Relaxed structures from a DFT study of Bi on Zn's site in Zn4SeS3 (P-43m)

They can include metastable forms and reference structures, such as a clean host or a free molecule. Learned potentials proposed many of the starting structures, and made any amorphous part.

A periodic cell (BiS36Se12Zn47, atomic moments summing to 0.7 μB), relaxed in r2SCAN:
96
Lattice="5.4591 10.9182 5.4591 5.4591 5.4591 -10.9182 -5.4591 10.9182 -5.4591" pbc="T T T"
Zn 1.366 14.869 -12.252
S 2.753 13.6 -10.888
Se 0.008 16.396 -10.948
S 2.734 19.12 -10.901
Zn -1.401 14.989 -9.556
Zn 3.945 9.592 -9.546
Zn 1.388 12.315 -9.536
Zn 4.065 14.978 -9.528
Zn 1.403 17.782 -9.514
Zn 4.063 20.464 -9.51
S 0.033 13.679 -8.252
S 2.668 10.964 -8.169
S 5.454 13.644 -8.192
S 2.735 16.381 -8.206
S 5.456 19.116 -8.202
S 2.71 21.849 -8.195
S 5.44 24.558 -8.197
S 5.154 8.441 -7.943
Zn -1.336 12.3 -6.976
Zn 1.363 9.53 -6.861
Zn 4.04 12.334 -6.861
Zn 1.398 14.988 -6.876
Zn 6.847 14.979 -6.868
Zn 4.057 17.781 -6.883
Zn 1.384 20.442 -6.872
Zn 6.844 20.438 -6.874
Zn 4.036 23.236 -6.874
Zn 3.944 6.839 -6.797
Zn 6.868 9.597 -6.778
S -2.483 13.902 -5.767
Se -0.029 10.938 -5.453
S 2.711 13.662 -5.465
S 8.166 13.651 -5.459
Se 0.046 16.439 -5.488
Se 5.451 16.386 -5.47
S 2.741 19.127 -5.49
S 8.173 19.109 -5.479
Se 5.45 21.844 -5.478
S 2.665 8.216 -5.43
Se 5.431 10.978 -5.412
Zn 1.377 6.851 -4.082
Zn -1.335 9.41 -4.097
Zn 4.04 9.523 -4.065
Zn 1.405 12.323 -4.057
Zn 4.047 14.984 -4.075
Zn 9.512 14.983 -4.089
Zn -1.318 15.057 -4.051
Zn 1.426 17.815 -4.08
Zn 6.851 17.787 -4.065
Zn 4.054 20.443 -4.084
Zn 6.84 12.354 -4.033
Bi -3.702 12.7 -3.705
S 2.746 5.505 -2.797
S 2.723 16.39 -2.751
S 0 19.111 -2.753
S 2.72 21.834 -2.752
S 0.029 8.137 -2.711
S 5.453 8.201 -2.748
S 2.712 10.919 -2.728
S 0.018 13.662 -2.727
S 5.428 13.666 -2.72
S 8.167 16.373 -2.74
S 5.446 19.117 -2.742
S -2.507 10.617 -2.509
Zn 1.372 4.133 -1.516
Zn -1.396 6.828 -1.395
Zn 4.053 6.873 -1.423
Zn 1.387 9.514 -1.403
Zn -1.355 12.336 -1.356
Zn 4.035 12.319 -1.405
Zn 1.41 15.006 -1.397
Zn 6.836 14.98 -1.408
Zn -1.396 17.814 -1.397
Zn 4.045 17.778 -1.425
Zn 1.371 20.444 -1.408
Se 0.01 5.437 0.01
S 2.725 8.184 -0.008
Se 0.037 10.922 0.034
Se 5.449 10.926 -0.009
S 2.717 13.656 -0.005
S 8.178 13.657 -0.014
Se -0.002 16.397 -0.003
Se 5.437 16.381 -0.015
S 2.72 19.099 -0.022
Zn 1.405 6.864 1.405
Zn 4.049 9.519 1.386
Zn 1.418 12.325 1.417
Zn 6.853 12.328 1.39
Zn 4.044 14.977 1.385
Zn 1.403 17.785 1.403
S 2.736 5.478 2.736
S 2.73 10.915 2.729
S 5.439 13.649 2.714
S 2.727 16.376 2.726
Zn 4.068 12.289 4.068
Se 5.447 10.897 5.446

A periodic cell (BiS36Se12Zn47, charge +2, atomic moments summing to 0.7 μB), relaxed in r2SCAN:
96
Lattice="5.4591 10.9182 5.4591 5.4591 5.4591 -10.9182 -5.4591 10.9182 -5.4591" pbc="T T T"
Zn 1.355 14.88 -12.224
Se 0 10.93 -10.916
S 2.76 13.623 -10.89
Se 0.015 16.39 -10.914
S 2.73 19.116 -10.906
Zn 3.961 9.613 -9.572
Zn 1.403 12.317 -9.516
Zn -1.406 14.973 -9.54
Zn 4.065 14.986 -9.495
Zn 1.409 17.781 -9.494
Zn 4.064 20.461 -9.507
S 2.707 10.942 -8.16
S 5.462 13.648 -8.189
S 0.025 13.678 -8.214
S 2.741 16.389 -8.186
S 5.454 19.117 -8.196
S 2.724 21.844 -8.191
S 5.459 24.555 -8.182
S 5.304 8.35 -8.034
Zn -1.306 12.272 -6.955
Zn 1.379 9.514 -6.867
Zn 4.056 12.352 -6.853
Zn 1.42 14.994 -6.86
Zn 6.843 14.978 -6.862
Zn 4.065 17.794 -6.858
Zn 1.396 20.445 -6.867
Zn 6.831 20.45 -6.872
Zn 3.965 6.813 -6.766
Zn 6.915 9.623 -6.759
Zn 4.036 23.222 -6.849
S -2.575 13.808 -5.615
Se 0.004 5.47 -5.46
S 8.173 13.64 -5.464
S 2.723 13.659 -5.457
Se 0.027 16.414 -5.487
Se 5.448 16.375 -5.47
S 2.729 19.12 -5.473
S 8.166 19.117 -5.459
S 2.705 8.22 -5.436
Se 0.006 10.932 -5.446
Se 5.434 10.956 -5.434
Zn 1.404 6.858 -4.059
Zn -1.303 9.42 -4.108
Bi -4.055 12.308 -4.057
Zn 1.427 12.322 -4.051
Zn 4.053 14.986 -4.064
Zn 1.427 17.789 -4.071
Zn 6.821 17.773 -4.07
Zn 4.06 20.431 -4.086
Zn 4.06 9.535 -4.041
Zn 6.85 12.33 -4.033
Zn 9.435 14.902 -3.982
Zn -1.3 15.082 -4.006
S 2.759 5.483 -2.753
S -2.727 5.455 -2.728
S 0.03 8.164 -2.7
S 5.462 8.2 -2.738
S 2.734 10.929 -2.719
S 0.013 13.658 -2.731
S 5.447 13.66 -2.731
S 2.729 16.385 -2.737
S 8.17 16.39 -2.728
S -0.003 19.1 -2.746
S 5.452 19.116 -2.738
S 2.733 21.849 -2.749
S -2.55 10.759 -2.553
Zn 1.348 4.153 -1.499
Zn 1.481 20.361 -1.484
Zn -1.404 6.84 -1.406
Zn 4.067 6.892 -1.405
Zn 1.426 9.526 -1.396
Zn 4.063 12.334 -1.395
Zn 1.414 15.002 -1.397
Zn 6.834 14.972 -1.401
Zn -1.378 17.786 -1.38
Zn 4.072 17.762 -1.424
Zn -1.293 12.392 -1.295
Se 0.012 5.465 0.01
S 2.731 8.188 0.002
Se 0.031 10.899 0.029
Se 5.451 10.916 -0.011
S 2.724 13.658 -0.007
S 8.182 13.657 -0.008
Se 0.007 16.383 0.006
S 2.738 19.095 -0.001
Zn 1.41 6.876 1.408
Zn 4.058 9.519 1.382
Zn 1.401 12.348 1.4
Zn 6.851 12.315 1.362
Zn 4.047 14.99 1.37
Zn 1.409 17.765 1.408
S 2.738 5.476 2.737
S 2.715 10.913 2.714
S 5.46 13.658 2.706
Zn 3.971 12.407 3.97
Se 5.303 10.775 5.301

A periodic cell (BiS18Se6Zn23, charge -1), relaxed in r2SCAN:
48
Lattice="-5.4591 -5.4591 5.4591 -5.4591 5.4591 5.4591 -5.4591 0 -10.9182" pbc="T T T"
Zn -6.914 -1.423 -9.415
Zn -6.911 1.446 -6.863
S -7.935 -2.245 -5.821
Se -5.4 0.09 -5.487
S -8.247 2.711 -5.435
Bi -8.833 -4.344 -4.344
Zn -6.826 -1.246 -4.065
Zn -9.543 1.407 -4.038
S -5.518 -2.718 -2.737
S -11.141 -2.602 -2.664
S -8.209 0.021 -2.713
S -2.733 -0.015 -2.72
S -10.944 2.68 -2.707
S -5.401 2.667 -2.744
Zn -9.576 -1.454 -1.474
Zn -4.102 -1.392 -1.399
Zn -6.878 1.433 -1.406
Zn -6.84 -4.074 -1.337
Zn -12.403 1.299 -1.277
Zn -9.608 3.932 -1.293
S -8.178 -2.711 -0.028
Se -0.159 -0.066 -0.032
Se -10.825 -0.026 0.024
Se -5.487 0.017 -0.008
S -8.2 2.66 0.1
Zn -12.297 -1.44 1.332
Zn -4.088 1.461 1.343
Zn -9.449 -4.056 1.388
Zn -6.905 -1.364 1.383
Zn -6.866 4.048 1.412
Zn -9.534 1.374 1.473
S -5.518 -2.679 2.74
S -2.785 0.096 2.664
S -5.483 2.716 2.734
S -8.201 0 2.779
S -13.34 -0.434 3.129
Zn -4.178 -1.22 3.981
Zn -6.915 -4.014 4.063
Zn -9.583 -1.388 4.056
Zn -6.897 1.441 4.095
Zn -4.092 4.074 4.09
S -8.228 -2.677 5.432
Se -10.885 0.016 5.54
Se -5.536 0.043 5.497
S -8.242 2.759 5.485
Zn -6.96 -1.345 6.906
Zn -9.547 1.457 6.913
S -8.276 0.043 8.209

A periodic cell (BiS18Se6Zn23, charge -1), relaxed in r2SCAN with forces of up to 0.27 eV/Å left:
48
Lattice="-5.4591 -5.4591 5.4591 -5.4591 5.4591 5.4591 -5.4591 0 -10.9182" pbc="T T T"
Zn -6.644 1.184 -7.089
S -8.12 -2.615 -5.697
S -8.143 2.607 -5.518
Se -5.437 -0.087 -5.38
Zn -6.951 -1.476 -4.106
Zn -9.495 1.387 -4.109
Bi -9.822 -4.271 -3.372
S -5.373 2.647 -2.764
S -10.868 2.71 -2.794
S -5.505 -2.732 -2.702
S -8.18 0.002 -2.749
S -2.696 -0.046 -2.746
S -11.321 -2.19 -2.454
Zn -14.833 -1.461 -1.454
Zn -12.295 1.446 -1.459
Zn -4.061 -1.416 -1.418
Zn -9.537 -1.252 -1.367
Zn -6.845 1.395 -1.439
Zn -9.538 3.918 -1.296
S -8.222 -2.751 -0.077
Se -5.468 -0.016 -0.038
Se -10.95 0.087 0.076
S -8.164 2.603 0.087
Zn -12.25 -1.553 1.288
Zn -6.908 -1.406 1.332
Zn -4.07 1.414 1.332
Zn -9.463 -4.13 1.37
Zn -6.84 4.016 1.378
Zn -9.546 1.384 1.499
S -2.758 -0.006 2.586
S -5.518 -2.692 2.674
S -8.183 -0.033 2.733
S -5.42 2.722 2.696
S -13.329 -0.441 3.005
Zn -4.031 -1.371 3.946
Zn -6.849 -4.053 4.006
Zn -9.526 -1.428 4.031
Zn -6.837 1.404 4.012
Zn -12.274 1.334 4.078
Se -5.47 5.363 5.293
S -8.173 -2.733 5.415
Se -5.434 0.012 5.372
S -8.188 2.706 5.408
Se -10.864 -0.032 5.494
Zn -6.964 -1.224 6.728
Zn -9.557 1.471 6.842
Zn -6.827 4.048 6.805
S -8.249 0.108 8.143

A periodic cell (BiS18Se6Zn23, charge +2, net moment 1 μB), relaxed in HSE06:
48
Lattice="-5.4591 -5.4591 5.4591 -5.4591 5.4591 5.4591 -5.4591 0 -10.9182" pbc="T T T"
Zn -6.949 1.355 -6.785
S -8.056 -2.569 -5.595
Se -5.438 0.028 -5.472
Se -10.922 0.015 -5.448
S -8.216 2.745 -5.434
Bi -9.531 -4.055 -4.055
Zn -9.523 1.391 -4.051
Zn -6.771 -1.306 -3.983
S -5.453 -2.719 -2.718
S -8.191 0.017 -2.721
S -2.742 -0.01 -2.732
S -10.906 2.745 -2.743
S -5.442 2.706 -2.708
S -11.069 -2.569 -2.585
Zn -12.251 1.355 -1.47
Zn -4.063 -1.383 -1.38
Zn -6.85 1.4 -1.378
Zn -6.771 -3.985 -1.297
Zn -9.458 -1.302 -1.302
Zn -9.554 3.969 -1.303
S -8.195 -2.718 0.016
Se -10.934 0.034 0.039
Se -5.468 -0.006 0.003
S -8.177 2.705 0.033
Zn -9.504 -4.052 1.415
Zn -12.233 -1.486 1.371
Zn -6.872 -1.367 1.407
Zn -9.502 1.405 1.444
Zn -4.1 1.413 1.373
Zn -6.865 4.059 1.414
Zn -1.492 -1.47 1.46
S -5.475 -2.719 2.721
S -8.193 0.001 2.747
S -2.741 0.033 2.706
S -5.475 2.718 2.733
S -13.509 -0.128 2.878
Zn -6.957 -3.975 3.978
Zn -4.142 -1.311 3.973
Zn -4.017 3.991 3.985
Zn -9.527 -1.383 4.054
Zn -6.872 1.398 4.064
Se -5.612 5.337 5.324
S -8.212 -2.722 5.462
Se -10.914 -0.021 5.483
S -8.206 2.72 5.457
Zn -6.959 -1.312 6.792
Zn -9.551 1.417 6.849
S -8.221 0.032 8.198

A periodic cell (BiS18Se6Zn23, charge +1), relaxed in HSE06 with forces of up to 0.16 eV/Å left:
48
Lattice="-5.4591 -5.4591 5.4591 -5.4591 5.4591 5.4591 -5.4591 0 -10.9182" pbc="T T T"
Zn -6.954 1.377 -6.794
S -8.028 -2.514 -5.684
Se -5.428 0.039 -5.486
S -8.23 2.735 -5.419
Zn -9.529 1.38 -4.05
Bi -9.455 -3.982 -3.974
Zn -6.793 -1.32 -4.044
S -10.894 2.738 -2.752
S -5.481 -2.718 -2.716
S -8.199 -0.007 -2.726
S -2.733 -0.019 -2.74
S -5.419 2.673 -2.717
S -11.165 -2.515 -2.547
Zn -12.261 1.383 -1.463
Zn -4.067 -1.389 -1.392
Zn -6.86 1.389 -1.392
Zn -6.795 -4.052 -1.323
Zn -9.521 -1.317 -1.322
Zn -9.537 3.957 -1.303
S -8.195 -2.719 -0.015
Se -5.466 -0.004 -0.002
Se -10.948 0.043 0.055
S -8.18 2.672 0.055
Zn -9.48 -4.064 1.395
Zn -12.238 -1.501 1.389
Zn -6.886 -1.37 1.388
Zn -1.458 -1.443 1.442
Zn -4.089 1.426 1.362
Zn -6.857 4.044 1.408
Zn -9.523 1.4 1.464
S -5.493 -2.704 2.716
S -2.74 0.05 2.683
S -5.463 2.716 2.736
S -8.196 -0.003 2.751
S -13.458 -0.239 2.932
Zn -6.927 -4.005 4.001
Zn -4.122 -1.306 3.96
Zn -4.03 4.018 4.017
Zn -9.537 -1.393 4.05
Zn -6.869 1.402 4.067
S -8.207 -2.715 5.447
Se -5.57 5.379 5.361
Se -10.894 -0.018 5.502
Se -5.473 0.003 5.465
S -8.205 2.727 5.459
Zn -6.976 -1.306 6.817
Zn -9.551 1.437 6.864
S -8.24 0.057 8.208

A periodic cell (BiS18Se6Zn23, charge -1), relaxed in HSE06 with forces of up to 0.12 eV/Å left:
48
Lattice="-5.4591 -5.4591 5.4591 -5.4591 5.4591 5.4591 -5.4591 0 -10.9182" pbc="T T T"
Zn -6.916 1.359 -6.86
S -7.945 -2.473 -5.694
Se -5.384 0.05 -5.512
S -8.24 2.688 -5.493
Zn -9.516 1.399 -4.056
Zn -6.76 -1.318 -4.031
Bi -9.053 -3.721 -3.584
S -10.945 2.676 -2.76
S -5.36 -2.651 -2.721
S -8.17 0.035 -2.724
S -2.696 -0.013 -2.749
S -5.391 2.657 -2.725
S -11.17 -2.461 -2.507
Zn -7.043 -3.828 -1.578
Zn -12.315 1.337 -1.45
Zn -3.979 -1.377 -1.371
Zn -6.844 1.416 -1.388
Zn -9.477 -1.335 -1.329
Zn -9.571 3.884 -1.339
Se -5.446 -0.013 -0.004
S -8.179 -2.643 0.107
Se -10.946 0.033 0.072
S -8.181 2.646 0.073
Zn -12.264 -1.569 1.337
Zn -6.831 4.081 1.349
Zn -9.45 -4.076 1.402
Zn -4.051 1.413 1.352
Zn -6.832 -1.352 1.468
Zn -9.51 1.378 1.48
S -5.465 -2.724 2.75
S -2.725 0.014 2.657
S -5.471 2.697 2.674
S -8.185 -0.003 2.794
S -13.395 -0.466 2.983
Zn -4.074 -1.343 3.987
Zn -4.139 4.04 4.043
Zn -6.847 -4.093 4.071
Zn -9.59 -1.361 4.089
Zn -6.85 1.423 4.07
S -8.208 -2.711 5.421
Se -11.009 0.096 5.39
Se -5.519 5.391 5.404
Se -5.458 -0.005 5.457
S -8.211 2.683 5.481
Zn -6.959 -1.337 6.818
Zn -9.598 1.379 6.84
Zn -6.854 4.038 6.806
S -8.273 0.017 8.185

A periodic cell (BiS18Se6Zn23, charge -2, net moment 1 μB), relaxed in HSE06:
48
Lattice="-5.4591 -5.4591 5.4591 -5.4591 5.4591 5.4591 -5.4591 0 -10.9182" pbc="T T T"
Zn -6.808 1.452 -6.986
Se -5.4 0.038 -5.564
S -8.245 2.67 -5.586
S -8.189 -2.558 -5.522
Zn -6.848 -1.311 -4.118
Zn -9.525 1.431 -4.071
Bi -8.799 -4.479 -3.258
S -2.634 0.013 -2.78
S -5.263 2.558 -2.78
S -11.039 2.653 -2.778
S -11.001 -2.52 -2.717
S -5.369 -2.521 -2.732
S -8.191 0.061 -2.734
S -7.698 4.33 -2.236
Zn -6.976 -3.717 -1.508
Zn -9.581 -1.288 -1.375
Zn -3.981 -1.274 -1.394
Zn -12.462 1.439 -1.361
Zn -6.878 1.496 -1.427
Zn -9.659 3.751 -1.297
Se -5.454 0.071 -0.014
S -8.195 -2.508 0.1
Se -11.028 0.05 0.073
S -8.238 2.542 0.195
Zn -9.362 -4.121 1.287
Zn -12.221 -1.697 1.259
Zn -1.373 -1.335 1.318
Zn -6.851 4.056 1.31
Zn -4.037 1.453 1.362
Zn -6.847 -1.252 1.47
Zn -9.62 1.339 1.575
S -5.458 -2.638 2.716
S -2.712 0.053 2.651
S -5.465 2.747 2.679
S -8.211 0.025 2.852
Zn -6.845 -4.001 4.035
Zn -4.034 -1.303 4.021
Zn -9.609 -1.391 4.073
Zn -6.868 1.493 4.069
Se -5.504 -5.388 5.399
S -8.198 -2.659 5.442
Se -11.028 0.117 5.359
Se -5.482 0.059 5.423
S -8.224 2.77 5.463
Zn -9.616 1.431 6.808
Zn -6.911 -1.29 6.854
S -8.293 0.069 8.164
Zn -9.61 -1.335 9.508

A periodic cell (BiS18Se6Zn23, net moment 1 μB), relaxed in HSE06:
48
Lattice="-5.4591 -5.4591 5.4591 -5.4591 5.4591 5.4591 -5.4591 0 -10.9182" pbc="T T T"
Zn -6.966 1.356 -6.83
S -7.994 -2.473 -5.755
Se -5.422 0.042 -5.498
S -8.245 2.716 -5.452
Zn -6.807 -1.327 -4.06
Zn -9.536 1.387 -4.066
Bi -9.164 -3.702 -3.701
S -10.919 2.719 -2.773
S -5.477 -2.714 -2.716
S -8.205 0.008 -2.733
S -2.731 -0.025 -2.738
S -5.421 2.662 -2.732
S -11.22 -2.486 -2.53
Zn -12.288 1.363 -1.483
Zn -4.061 -1.396 -1.394
Zn -6.87 1.396 -1.398
Zn -6.826 -4.061 -1.35
Zn -9.537 -1.329 -1.343
Zn -9.564 3.93 -1.328
S -8.2 -2.717 -0.006
Se -5.476 -0.009 -0.009
Se -0.02 -0.005 -0.01
Se -10.957 0.043 0.055
S -8.194 2.662 0.059
Zn -9.473 -4.077 1.393
Zn -12.263 -1.526 1.36
Zn -6.891 -1.379 1.394
Zn -4.088 1.425 1.355
Zn -6.864 4.04 1.405
Zn -9.535 1.394 1.467
S -5.518 -2.723 2.714
S -2.752 0.032 2.651
S -5.473 2.706 2.725
S -8.205 -0.01 2.753
S -13.432 -0.322 2.959
Zn -4.134 -1.322 3.936
Zn -9.554 -1.403 4.05
Zn -6.868 -4.093 4.062
Zn -6.875 1.402 4.066
Zn -4.116 4.061 4.063
S -8.216 -2.732 5.42
Se -10.902 -0.014 5.499
Se -5.482 -0.01 5.455
S -8.213 2.719 5.458
Zn -6.999 -1.325 6.802
Zn -6.865 4.063 6.817
Zn -9.554 1.435 6.871
S -8.265 0.034 8.197

A periodic cell (BiS18Se6Zn23, charge +3), relaxed in HSE06 with forces of up to 0.10 eV/Å left:
48
Lattice="-5.4591 -5.4591 5.4591 -5.4591 5.4591 5.4591 -5.4591 0 -10.9182" pbc="T T T"
Zn -6.943 1.318 -6.779
S -8.1 -2.646 -5.513
Se -10.913 0.021 -5.452
Se -5.442 0.004 -5.463
S -8.195 2.741 -5.452
Bi -9.557 -4.104 -4.101
Zn -9.512 1.39 -4.056
Zn -6.749 -1.305 -3.935
S -8.176 0.031 -2.726
S -2.729 -0.013 -2.727
S -10.909 2.74 -2.74
S -5.445 2.716 -2.712
S -10.969 -2.643 -2.648
Zn -12.233 1.315 -1.487
Zn -4.053 -1.383 -1.383
Zn -6.829 1.401 -1.374
Zn -6.738 -3.935 -1.288
Zn -9.388 -1.301 -1.298
Zn -9.566 3.959 -1.3
S -8.185 -2.732 0.032
Se -10.908 0.013 0.01
Se -5.461 -0.015 0
S -8.16 2.72 0.009
Zn -12.206 -1.495 1.339
Zn -9.508 -4.059 1.426
Zn -6.854 -1.373 1.408
Zn -9.47 1.398 1.416
Zn -4.107 1.4 1.378
Zn -6.86 4.069 1.402
Zn -1.519 -1.504 1.485
S -5.454 -2.74 2.711
S -8.181 -0.006 2.734
S -2.741 0.012 2.719
S -10.876 2.729 2.727
S -5.479 2.724 2.726
S -13.553 -0.048 2.813
Zn -6.977 -3.941 3.95
Zn -3.983 3.957 3.946
Zn -9.515 -1.382 4.041
Zn -4.167 -1.316 3.97
Zn -6.87 1.389 4.047
Se -5.612 5.322 5.315
S -8.19 2.716 5.443
S -8.217 -2.734 5.464
Se -10.921 -0.026 5.45
Zn -6.953 -1.317 6.751
Zn -9.543 1.401 6.821
S -8.205 0.009 8.178

A periodic cell (BiS18Se6Zn23, charge -3), relaxed in HSE06:
48
Lattice="-5.4591 -5.4591 5.4591 -5.4591 5.4591 5.4591 -5.4591 0 -10.9182" pbc="T T T"
Zn -9.496 -1.3 -6.878
Zn -6.816 1.513 -6.945
S -8.214 -2.581 -5.5
Se -5.488 0.093 -5.469
S -8.219 2.735 -5.538
Zn -6.878 -1.343 -4.093
Zn -12.322 -1.304 -4
Zn -9.505 1.489 -4.041
S -11.138 2.693 -2.866
S -10.933 -2.609 -2.763
S -2.649 0.03 -2.774
S -5.426 -2.58 -2.722
S -8.182 0.075 -2.734
S -7.832 3.898 -2.014
Zn -10.007 4.435 -1.883
Zn -6.99 -3.89 -1.524
Zn -9.551 -1.33 -1.44
Zn -4.036 -1.279 -1.439
Zn -6.945 1.618 -1.437
Zn -15.032 -1.287 -1.339
Zn -12.407 1.464 -1.317
Se -5.446 0.098 -0.051
S -8.145 -2.555 0.016
Se -10.925 0.037 0.018
S -8.075 2.451 0.427
Zn -1.464 -1.322 1.233
Zn -9.341 -4.079 1.274
Zn -12.279 -1.509 1.356
Zn -6.838 -1.246 1.407
Zn -4.053 1.441 1.387
Zn -6.816 4.026 1.411
Zn -9.599 1.32 1.594
Bi -14.044 0.651 2.038
S -10.675 -2.841 2.648
S -5.456 -2.628 2.699
S -2.711 0.057 2.677
S -5.388 2.755 2.774
S -8.19 -0.042 2.874
Zn -6.868 -3.971 4.022
Zn -9.573 -1.435 4.106
Zn -6.854 1.458 4.05
Se -5.537 -5.339 5.405
Se -11.016 0.056 5.389
S -8.268 2.745 5.393
S -8.175 -2.665 5.5
Se -5.466 0.067 5.459
Zn -9.604 1.417 6.809
S -8.262 0.086 8.191

A periodic cell (BiS18Se6Zn23, charge +3), relaxed in DD-RSH-CAM with forces of up to 0.23 eV/Å left:
48
Lattice="-5.4591 -5.4591 5.4591 -5.4591 5.4591 5.4591 -5.4591 0 -10.9182" pbc="T T T"
Zn -6.945 1.322 -6.779
S -8.116 -2.662 -5.498
Se -5.447 0.006 -5.465
S -8.196 2.747 -5.452
Se -10.905 0.016 -5.448
Bi -9.551 -4.099 -4.093
Zn -9.511 1.397 -4.056
Zn -6.755 -1.308 -3.935
S -10.957 -2.66 -2.662
S -8.18 0.029 -2.726
S -2.729 -0.013 -2.726
S -10.906 2.745 -2.74
S -5.445 2.717 -2.713
Zn -12.235 1.319 -1.489
Zn -4.053 -1.386 -1.383
Zn -6.834 1.404 -1.377
Zn -6.745 -3.933 -1.296
Zn -9.393 -1.305 -1.3
Zn -9.566 3.965 -1.301
S -8.19 -2.734 0.029
Se -10.912 0.016 0.011
Se -5.465 -0.017 -0.002
S -8.165 2.721 0.01
Zn -12.208 -1.492 1.34
Zn -9.511 -4.063 1.426
Zn -6.854 -1.381 1.409
Zn -9.469 1.393 1.417
Zn -4.109 1.399 1.376
Zn -6.861 4.068 1.402
Zn -1.515 -1.498 1.482
S -5.448 -2.742 2.715
S -8.175 -0.007 2.737
S -2.739 0.016 2.715
S -10.878 2.728 2.724
S -5.479 2.725 2.725
S -13.568 -0.034 2.798
Zn -3.985 3.963 3.949
Zn -6.971 -3.942 3.954
Zn -9.512 -1.385 4.04
Zn -4.159 -1.318 3.971
Zn -6.862 1.387 4.051
Se -5.595 5.34 5.332
Se -10.924 -0.027 5.445
S -8.189 2.716 5.444
S -8.213 -2.735 5.465
Zn -6.948 -1.32 6.753
Zn -9.541 1.396 6.816
S -8.204 0.009 8.179

A periodic cell (BiS18Se6Zn23, charge +2, net moment 1 μB), relaxed in DD-RSH-CAM:
48
Lattice="-5.4591 -5.4591 5.4591 -5.4591 5.4591 5.4591 -5.4591 0 -10.9182" pbc="T T T"
Zn -6.951 1.357 -6.786
S -8.06 -2.572 -5.59
Se -5.44 0.03 -5.477
Se -10.919 0.014 -5.446
S -8.216 2.749 -5.433
Bi -9.526 -4.046 -4.051
Zn -9.524 1.393 -4.052
Zn -6.77 -1.305 -3.984
S -5.454 -2.724 -2.723
S -8.194 0.017 -2.724
S -2.738 -0.013 -2.727
S -10.906 2.749 -2.743
S -5.443 2.705 -2.706
S -11.063 -2.572 -2.589
Zn -12.25 1.356 -1.471
Zn -4.065 -1.387 -1.383
Zn -6.849 1.395 -1.379
Zn -6.772 -3.985 -1.297
Zn -9.459 -1.3 -1.301
Zn -9.553 3.97 -1.303
S -8.2 -2.722 0.017
Se -10.937 0.037 0.039
Se -5.467 -0.009 0.004
S -8.174 2.703 0.03
Zn -9.504 -4.058 1.418
Zn -12.231 -1.484 1.371
Zn -6.873 -1.37 1.405
Zn -9.498 1.402 1.442
Zn -4.104 1.413 1.375
Zn -6.865 4.057 1.414
Zn -1.492 -1.469 1.46
S -5.473 -2.721 2.717
S -8.191 -0.002 2.749
S -2.741 0.034 2.705
S -5.477 2.72 2.738
S -13.515 -0.12 2.872
Zn -6.955 -3.973 3.979
Zn -4.143 -1.311 3.972
Zn -4.016 3.993 3.985
Zn -9.527 -1.385 4.056
Zn -6.871 1.395 4.066
Se -5.606 5.345 5.331
S -8.213 -2.724 5.465
Se -10.917 -0.025 5.481
S -8.203 2.722 5.454
Zn -6.96 -1.311 6.792
Zn -9.55 1.416 6.843
S -8.222 0.034 8.198

A periodic cell (BiS18Se6Zn23, charge +1), relaxed in DD-RSH-CAM with forces of up to 0.36 eV/Å left:
48
Lattice="-5.4591 -5.4591 5.4591 -5.4591 5.4591 5.4591 -5.4591 0 -10.9182" pbc="T T T"
Zn -6.959 1.372 -6.795
S -8.037 -2.516 -5.693
Se -5.423 0.042 -5.492
S -8.23 2.734 -5.42
Zn -6.794 -1.317 -4.057
Zn -9.53 1.376 -4.053
Bi -9.444 -3.973 -3.965
S -10.895 2.738 -2.757
S -5.491 -2.718 -2.72
S -8.203 -0.013 -2.729
S -2.723 -0.023 -2.73
S -5.417 2.663 -2.716
S -11.171 -2.519 -2.557
Zn -12.258 1.379 -1.469
Zn -4.071 -1.393 -1.394
Zn -6.864 1.384 -1.393
Zn -6.796 -4.061 -1.324
Zn -9.536 -1.317 -1.323
Zn -9.54 3.947 -1.301
S -8.202 -2.723 -0.024
Se -5.468 -0.008 -0.001
Se -10.952 0.047 0.059
S -8.179 2.668 0.058
Zn -9.473 -4.073 1.397
Zn -12.232 -1.511 1.385
Zn -6.893 -1.374 1.382
Zn -1.446 -1.429 1.437
Zn -4.096 1.429 1.361
Zn -6.854 4.042 1.409
Zn -9.524 1.398 1.469
S -5.501 -2.706 2.711
S -2.743 0.052 2.676
S -5.459 2.724 2.747
S -8.195 -0.007 2.755
S -13.462 -0.249 2.926
Zn -4.131 -1.302 3.95
Zn -6.916 -4.01 4.014
Zn -4.032 4.029 4.031
Zn -9.541 -1.397 4.051
Zn -6.868 1.403 4.068
S -8.208 -2.718 5.447
Se -5.523 5.427 5.407
Se -10.892 -0.02 5.504
Se -5.474 0.002 5.464
S -8.197 2.737 5.459
Zn -6.985 -1.301 6.813
Zn -9.549 1.443 6.859
S -8.246 0.06 8.207

A periodic cell (BiS18Se6Zn23, charge -1), relaxed in DD-RSH-CAM with forces of up to 0.21 eV/Å left:
48
Lattice="-5.4591 -5.4591 5.4591 -5.4591 5.4591 5.4591 -5.4591 0 -10.9182" pbc="T T T"
Zn -6.92 1.352 -6.856
S -7.933 -2.469 -5.709
Se -5.384 0.054 -5.503
S -8.243 2.691 -5.494
Zn -9.515 1.398 -4.059
Zn -6.768 -1.325 -4.022
Bi -9.076 -3.737 -3.603
S -10.942 2.675 -2.765
S -5.36 -2.652 -2.717
S -8.168 0.045 -2.721
S -2.693 -0.015 -2.745
S -5.39 2.659 -2.731
S -11.19 -2.453 -2.504
Zn -7.026 -3.851 -1.561
Zn -12.312 1.328 -1.457
Zn -3.975 -1.379 -1.368
Zn -6.842 1.426 -1.388
Zn -9.472 -1.345 -1.34
Zn -9.576 3.888 -1.337
Se -5.449 -0.016 -0.009
S -8.176 -2.646 0.107
Se -10.939 0.035 0.069
S -8.186 2.646 0.072
Zn -12.263 -1.565 1.331
Zn -4.057 1.417 1.347
Zn -9.445 -4.077 1.404
Zn -6.836 4.076 1.351
Zn -6.829 -1.354 1.47
Zn -9.511 1.376 1.484
S -2.731 0.023 2.65
S -5.469 2.701 2.677
S -5.466 -2.725 2.757
S -8.185 -0.006 2.794
S -13.397 -0.461 2.98
Zn -4.073 -1.34 3.982
Zn -4.142 4.045 4.049
Zn -6.846 -4.097 4.078
Zn -9.591 -1.363 4.084
Zn -6.849 1.425 4.067
S -8.209 -2.711 5.418
Se -10.997 0.093 5.405
Se -5.518 5.391 5.413
Se -5.457 -0.005 5.451
S -8.202 2.686 5.484
Zn -6.966 -1.332 6.81
Zn -9.593 1.39 6.845
Zn -6.851 4.041 6.813
S -8.279 0.015 8.183
